## CaLaAgTe3(010) slab [P21/m], 4.3 Å film
HISS+SOC results
remark: doubtful: it includes the strain energy of another functional's geometry
surface energy: 0.5 J/m2